Simulation summary

Task: estimate the r2SCAN result for BaRuAgP in P4/nmm, tetragonal.
Answer: heat of formation -0.73 eV/atom

Task: estimate the HSE06 result for Rb3Ag2SnCl9 in P-3m1, trigonal.
Answer: computed VBM–CBM gap 0.56 eV

Task: estimate the r2SCAN result for RuIr2Cu in P4/mmm, tetragonal.
Answer: V/N 13.4 A^3/atom

Q: What does r2SCAN give for Hf4CuZn in P4/mmm, tetragonal?
A: The partial DOS of Hf 5d states at EF per eV and Hf atom is 0.59, the partial DOS of Cu 3d states at EF per eV and Cu atom is 0.096 and the partial DOS of Zn 3d states at EF per eV and Zn atom is 0.012.